First-principles data

DD-r2SCAN gives a pair made of H in an interstitial position and S on the O site in alpha-quartz silicon(IV) oxide (P3<sub>2</sub>21, #154) (net spin 1 μB at charge 0 and 0 μB at charge -1, in a metastable form at charge -1) (remark: one charge is never the lowest (negative U); one vibration describes it poorly; such values missed their lab check) a Huang-Rhys parameter for charge state 0, from the relaxed geometry of charge state -1 of 73, an effective vibrational energy ħΩ of the charge 0 state along the 0/-1 configuration coordinate of 35 meV, a Huang-Rhys parameter for charge state -1, from the relaxed geometry of charge state 0 of 39, an effective vibrational energy ħΩ of the charge -1 state along the 0/-1 configuration coordinate of 67 meV, a 0 K emission peak width (FWHM) for capture of a CBM electron by the 0 charge state of 0.58 eV and a free-to-bound emission linewidth at 0 K (hole capture in charge state -1) of 0.75 eV.
r2SCAN+rVV10 gives a polar orthorhombic Hf<sub>0.5</sub>Zr<sub>0.5</sub>O<sub>2</sub>(111) thin film (space group Pca2_1) with iridium (111) top and bottom electrodes shorted together (6 cation planes thick, ordered alloy, fcc Ir strained to fit the film, abrupt single-domain model, polarization counted from cubic fluorite, with 1/2 H added for each outermost cation at its top interface, polarized away from the top interface) (remark: not checked against measurements) a P<sub>⊥</sub> (E = 0, mid-film structure, vs. cubic fluorite) of 32.8 μC/cm2, an electric displacement field at the center of the film of 33.0 μC/cm2, a strain normal to the interface at the film's mid-thickness, taking bulk with the same in-plane lattice as zero of 0.0 % and an average out-of-plane polar cation–anion displacement in the bulk of 0.17 Å.